| compound | space group | method | result |
|---|---|---|---|
| PuNpLi₂N₄ | I4̄m2 | r²SCAN | 6d orbital population per Np atom (occupied states) 1.9; centre of gravity of the occupied Np 6d states with respect to the top of the valence band -3.77 eV; 5f orbital population per Np atom (occupied states) 3.7; centre of gravity of the occupied Np 5f states with respect to the top of the valence band -1.79 eV; 6d orbital population per Pu atom (occupied states) 1.8; centre of gravity of the occupied Pu 6d states with respect to the top of the valence band -3.52 eV |
| AgLuO₂ | P6₃/mmc | r²SCAN | 2p orbital population per O atom (occupied states) 5.0; centre of gravity of the occupied O 2p states with respect to the top of the valence band -2.76 eV |